Calculated properties

## Zr5SnSb2 [C2/c], Zn replacing Sn (ZnSn), 1 of 4 replaced
N12 results
remark: doubtful: it includes the strain energy of another functional's geometry
substitution energy: 0.4 eV

## NbNiSn [P6_3/mmc], neutral Sn vacancy (VSn), simulation box of 36 atoms
HISS results
density of electronic states g(E) within roughly 0.4 eV on either side of the Fermi level: 0.416 states/eV per atom